| crystal | symmetry | system | functional | remark | result | experiment |
|---|---|---|---|---|---|---|
| orthorhombic Y2Cr3Sn5 | Cmcm | - | DFT (r2SCAN) | the magnetic order is undecided | maximum atomic magnetic moment μ_max 3.11 μ_B; saturation magnetisation μ_0M_s 0.00 T; magnitude of the spin polarization at the Fermi level 0.00 % | - |
| monoclinic Ru2WO6 | P21/c | - | r2SCAN+U | - | maximum atomic magnetic moment μ_max 0.59 μ_B; saturation magnetisation μ_0M_s 0.00 T | - |
| monoclinic RuRe2O6 | P21/c | - | DFT (r2SCAN) | - | mean atomic volume 10.7 Å^3/atom | - |
| tetragonal CoPdGe | P4/nmm | - | DFT (r2SCAN) | - | shear modulus G 46 GPa; elastic modulus (E) 125 GPa | - |
| Mn2(CN2)S2 | C2/m | - | r2SCAN+rVV10 | - | shear modulus G 20 GPa; elastic modulus (E) 51 GPa | - |
| CaNiMoO4(O2) | Pc | - | r2SCAN+U | - | magnetic moment 0.00 μB/atom | - |
| PdGeO3 | C2/c | no spin | DFT (r2SCAN) | - | mass density 7.27 g/cm³; E_coh 4.48 eV/atom; DOS at the Fermi level 0.121 per eV per atom | - |
| V2WO8 | Cm | - | the RPA on a reaction (on r2SCAN's orbitals, with some energies from r2SCAN) | from its rivals | RPA average voltage vs. Li down to 0.05 V 1.54 V | - |
| monoclinic BaYCuO3 | P21/m | - | DFT (r2SCAN) | - | mass density 5.30 g/cm³; formation energy with respect to competing phases 57 meV per atom; E_coh 5.75 eV/atom | - |
| GeTa2O7 | P21/c | - | r2SCAN+rVV10 | - | calculated band gap 2.83 eV | - |
| tetragonal SrZnSb3 | P4/nmm | - | DFT (r2SCAN) | - | magnetic moment 0.00 μB/atom | - |
| cubic Sm3Ir3O11 | Pn-3 | - | DFT (r2SCAN) | - | shear modulus G 62 GPa; elastic modulus (E) 166 GPa | - |
| MgHg7Te8 | F-43m | - | r2SCAN+rVV10 | - | magnetic moment 0.00 μB/atom | - |
| RhO(CO2)2 | P63/mmc | - | r2SCAN+rVV10 | the magnetic order is undecided | magnetic moment 0.22 μB/atom | - |
| cubic ReN2 | Fd-3m | - | DFT (r2SCAN) | - | magnetic moment 0.00 μB/atom | - |
| orthorhombic Be2SnF8 | Pbam | - | hybrid DFT (HSE06) | - | calculated band gap 7.63 eV | - |
| Cu3AlAs2 | Cm | no spin | r2SCAN+rVV10 | - | E_f -0.15 eV/atom | - |
| cubic ScCo2In | Fm-3m | - | DFT (r2SCAN) | - | mass density 7.48 g/cm³; formation energy with respect to competing phases 60 meV per atom; E_coh 4.19 eV/atom; DOS at the Fermi level 0.55 per eV per atom | - |
| trigonal Th2AsON | P3m1 | - | hybrid DFT (HSE06) | - | calculated band gap 1.53 eV | - |
| wurtzite CdO | P63mc | (10-10) surface | DFT (r2SCAN) | - | E_surf 0.90 J m⁻² | CdO (Fm-3m): mean surface energy 0.5 J/m² (rough surface enthalpy from heat of dissolution of powder, heat of solution calorimetry) |
| monoclinic BiAsS3 | P21 | - | r2SCAN+rVV10 | - | mean atomic volume 25.5 Å^3/atom | - |
| orthorhombic Li3Mg2Ni2RuO8 | Fmm2 | - | r2SCAN+U | - | bulk modulus B 145 GPa | - |
| YCuAu2 | Pmmn | (010) surface | r2SCAN+rVV10 | - | work function Φ 3.83 eV | - |
| orthorhombic SrAl2SiO3N2 | P212121 | - | diffusion Monte Carlo on cohesion (with LDA's fixed nodes, against r2SCAN) | - | diffusion Monte Carlo correction to the cohesive energy 0.00 eV/atom | - |